Simulation summary

With LC-ωPBE-D3(BJ)/SMD//B3LYP-D4 with no outer waters and a literature proton hydration energy, we obtain for the aqueous half-reaction [Fe(CN)6]³⁻ + e⁻ ⇌ [Fe(CN)6]⁴⁻ (ligand, in any protonation state: cyanide) (remark: the same calculation in ωB97M-V/SMD missed its lab check; the method's mean absolute error on like measurements is 0.44 V; a species' energy may be somewhat high, as it was relaxed in another filling of its open shell) an E°_red (vs. SHE) of -0.16 V. With LC-ωPBE-D3(BJ)/SMD//B3LYP-D4 with no outer waters and a literature proton hydration energy, we obtain for the aqueous half-reaction [CeF3(H2O)5]⁺ + e⁻ ⇌ [CeF3(H2O)3] + 2 H2O (remark: the same calculation in ωB97M-V/SMD missed its lab check; the method's mean absolute error on like measurements is 0.44 V) an E°_red (vs. SHE) of 1.51 V. With ωB97M-V/C-PCM//B3LYP-D4 with no outer waters, we obtain for the reduction [SbF2(OH)4]⁻ + 2 H⁺ + 2 e⁻ → [SbF2(OH)2]⁻ + 2 H2O in aqueous solution (remark: the same calculation in ωB97M-V/SMD missed its lab check) an E°_red (vs. SHE) of 0.50 V. Calculations on the aqueous half-reaction [MoCl(OH)3(H2O)2] + H⁺ + e⁻ ⇌ [MoCl(OH)2(H2O)3] with r2SCAN-D4/SMD//B3LYP-D4 with 12 explicit outer waters (remark: the method's mean absolute error on like measurements is 0.30 V) yield an E°_red (vs. SHE) of -0.33 V. Calculations on the aqueous half-reaction [Ce(C3H3O4)(OH)(H2O)6]²⁺ + H2O + e⁻ ⇌ [Ce(C3H2O4)(H2O)8]⁺ (ligand, in any protonation state: malonate) with PBE0-D3(BJ)/SMD//B3LYP-D4 with no outer waters and a literature proton hydration energy (remark: the same calculation in ωB97M-V/SMD missed its lab check; the method's mean absolute error on like measurements is 0.38 V) yield an E°_red (vs. SHE) of 1.71 V. With ωB97M-V/C-PCM//B3LYP-D4 with no outer waters and a literature proton hydration energy, we obtain for the aqueous half-reaction [Cu(NH3)3(H2O)2]²⁺ + e⁻ ⇌ [Cu(NH3)3]⁺ + 2 H2O (remark: the same calculation in ωB97M-V/SMD missed its lab check) an E°_red (vs. SHE) of 0.70 V. With ωB97M-V/C-PCM//B3LYP-D4 with no outer waters and a literature proton hydration energy, we obtain for the aqueous half-reaction [Fe(C3H4N2)(H2O)5]³⁺ + e⁻ ⇌ [Fe(C3H4N2)(H2O)5]²⁺ (ligand, in any protonation state: imidazole) (remark: the same calculation in ωB97M-V/SMD missed its lab check) an E°_red (vs. SHE) of 2.26 V. Calculations on the aqueous half-reaction [VOF2(H2O)3]⁺ + e⁻ ⇌ [VOF2(H2O)3] with r2SCAN-D4/SMD//B3LYP-D4 with 12 explicit outer waters (remark: the method's mean absolute error on like measurements is 0.30 V) yield an E°_red (vs. SHE) of 0.65 V. With PBE0-D3(BJ)/SMD//B3LYP-D4 with 12 explicit outer waters, we obtain for the aqueous half-reaction [AuCl(H2O)3]²⁺ + 2 e⁻ ⇌ [AuCl(H2O)] + 2 H2O (remark: the method's mean absolute error on like measurements is 0.19 V) an E°_red (vs. SHE) of 1.43 V. Calculations on the aqueous half-reaction [SnF2(H2O)4]²⁺ + 2 e⁻ ⇌ [SnF2(H2O)] + 3 H2O with PBE0-D3(BJ)/SMD//B3LYP-D4 with no outer waters and a literature proton hydration energy (remark: the same calculation in ωB97M-V/SMD missed its lab check; the method's mean absolute error on like measurements is 0.38 V) yield an E°_red (vs. SHE) of 0.83 V. With LC-ωPBE-D3(BJ)/SMD//B3LYP-D4 with no outer waters, we obtain for the aqueous half-reaction [VOF2(OH)(H2O)2] + H⁺ + e⁻ ⇌ [VOF2(H2O)3] (remark: the same calculation in ωB97M-V/SMD missed its lab check; the method's mean absolute error on like measurements is 0.44 V) an E°_red (vs. SHE) of 1.17 V. Calculations on the aqueous half-reaction [VO2F2]⁻ + H2O + H⁺ + e⁻ ⇌ [VOF2(OH)(H2O)]⁻ with LC-ωPBE-D3(BJ)/SMD//B3LYP-D4 with no outer waters (remark: the same calculation in ωB97M-V/SMD missed its lab check; the method's mean absolute error on like measurements is 0.44 V) yield an E°_red (vs. SHE) of 0.56 V. Calculations on the aqueous half-reaction [MoO2Cl2(OH)(H2O)]⁻ + H⁺ + e⁻ ⇌ [MoOCl2(OH)2(H2O)]⁻ with r2SCAN-D4/SMD//B3LYP-D4 with 12 explicit outer waters (remark: the method's mean absolute error on like measurements is 0.30 V) yield an E°_red (vs. SHE) of 0.01 V. With r2SCAN-D4/SMD//B3LYP-D4 with no outer waters, we obtain for the aqueous half-reaction [Fe(OH)(H2O)5]²⁺ + H⁺ + e⁻ ⇌ [Fe(H2O)6]²⁺ (remark: the same calculation in ωB97M-V/SMD missed its lab check; the method's mean absolute error on like measurements is 0.26 V) an E°_red (vs. SHE) of 0.69 V. Calculations on the aqueous half-reaction [Ru(C3H4N2)(H2O)5]³⁺ + e⁻ ⇌ [Ru(C3H4N2)(H2O)5]²⁺ (ligand, in any protonation state: pyrazole) with PBE0-D3(BJ)/SMD//B3LYP-D4 with 12 explicit outer waters (remark: the method's mean absolute error on like measurements is 0.19 V) yield an E°_red (vs. SHE) of 0.24 V. Calculations on the aqueous half-reaction [WO(OH)2(H2O)3]²⁺ + H⁺ + e⁻ ⇌ [WO(OH)(H2O)4]²⁺ with PBE0-D3(BJ)/SMD//B3LYP-D4 with no outer waters (remark: the same calculation in ωB97M-V/SMD missed its lab check; the method's mean absolute error on like measurements is 0.38 V) yield an E°_red (vs. SHE) of 0.05 V.